Calculated properties

lithium cobalt fluoride (LiCoF4) [#14]
functional: r²SCAN
total magnetic moment per atom: 0.00 Bohr magnetons per atom